Computed values

Bi2CuPtBa (P21/m) / r2SCAN+rVV10 / shortest Cu–Bi bond length: 2.72 Å / shortest Pt–Bi bond length: 2.77 Å / shortest Ba–Cu bond length: 3.34 Å